Crystal; Symmetry; Method; Result
MoFeSn; F-43m; r2SCAN+SOC; "SOC-induced valence-band spin splitting 120 meV; conduction band spin-splitting energy 0.00 meV; SOC-induced spin-splitting parameter α (conduction band) 0.12 eV Å"
C₅H₈N₂S; #63; r2SCAN+SOC; "SOC-induced valence-band spin splitting 0.00 meV; α (VB spin splitting) 0.00 eV Å; conduction band spin-splitting energy 0.00 meV; SOC-induced spin-splitting parameter α (conduction band) 0.00 eV Å"
K₂Pb(SeO₃)₂; #166; r2SCAN+SOC; "SOC-induced valence-band spin splitting 0.00 meV; α (VB spin splitting) 0.00 eV Å; conduction band spin-splitting energy 0.00 meV; SOC-induced spin-splitting parameter α (conduction band) 0.00 eV Å"
C₁₂H₂₁CuN₂Si; #2; r2SCAN+SOC; "SOC-induced valence-band spin splitting 0.00 meV; α (VB spin splitting) 0.00 eV Å; conduction band spin-splitting energy 0.00 meV; SOC-induced spin-splitting parameter α (conduction band) 0.00 eV Å"
RbAgCdTe2; I-4m2; r2SCAN+SOC; "SOC-induced valence-band spin splitting 0.00 meV; conduction band spin-splitting energy 0.00 meV; SOC-induced spin-splitting parameter α (conduction band) 0.12 eV Å"
SrLaAuTe2S; Cmcm; r2SCAN+SOC; "SOC-induced valence-band spin splitting 0.00 meV; α (VB spin splitting) 0.00 eV Å; conduction band spin-splitting energy 0.00 meV; SOC-induced spin-splitting parameter α (conduction band) 0.00 eV Å"
KHg3F7; C2/m; r2SCAN+SOC; "SOC-induced valence-band spin splitting 0.00 meV; α (VB spin splitting) 0.00 eV Å; conduction band spin-splitting energy 0.00 meV; SOC-induced spin-splitting parameter α (conduction band) 0.00 eV Å"
Cs3NaPb4; Cmcm; r2SCAN+SOC; "SOC-induced valence-band spin splitting 0.00 meV; α (VB spin splitting) 0.00 eV Å; conduction band spin-splitting energy 0.00 meV; SOC-induced spin-splitting parameter α (conduction band) 0.00 eV Å"
CsSrBiBr6; P312; r2SCAN+SOC; "SOC-induced valence-band spin splitting 52 meV; conduction band spin-splitting energy 260 meV"
RbGeBr2F; P21/m; r2SCAN+SOC; "SOC-induced valence-band spin splitting 0.00 meV; α (VB spin splitting) 0.00 eV Å; conduction band spin-splitting energy 0.00 meV; SOC-induced spin-splitting parameter α (conduction band) 0.00 eV Å"
C₃₀H₃₈S₁₂; #2; r2SCAN+SOC; "SOC-induced valence-band spin splitting 0.00 meV; α (VB spin splitting) 0.00 eV Å; conduction band spin-splitting energy 0.00 meV; SOC-induced spin-splitting parameter α (conduction band) 0.00 eV Å"
Ba₃Hf₂O₇; #139; r2SCAN+SOC; "SOC-induced valence-band spin splitting 0.00 meV; α (VB spin splitting) 0.00 eV Å; conduction band spin-splitting energy 0.00 meV; SOC-induced spin-splitting parameter α (conduction band) 0.00 eV Å"
RbV₂O₆H; #15; r2SCAN+SOC; "SOC-induced valence-band spin splitting 0.00 meV; α (VB spin splitting) 0.00 eV Å; conduction band spin-splitting energy 0.00 meV; SOC-induced spin-splitting parameter α (conduction band) 0.00 eV Å"
K₈HBr₃Cl₄; #166; r2SCAN+SOC; "SOC-induced valence-band spin splitting 0.00 meV; α (VB spin splitting) 0.00 eV Å; conduction band spin-splitting energy 0.00 meV; SOC-induced spin-splitting parameter α (conduction band) 0.00 eV Å"
Ag₃Bi₃TiSe₈; #166; r2SCAN+SOC; "SOC-induced valence-band spin splitting 0.00 meV; α (VB spin splitting) 0.00 eV Å; conduction band spin-splitting energy 0.00 meV; SOC-induced spin-splitting parameter α (conduction band) 0.00 eV Å"
(NH4)2C6O8N6; C2/m; r2SCAN+SOC; "SOC-induced valence-band spin splitting 0.00 meV; α (VB spin splitting) 0.00 eV Å; conduction band spin-splitting energy 0.00 meV; SOC-induced spin-splitting parameter α (conduction band) 0.00 eV Å"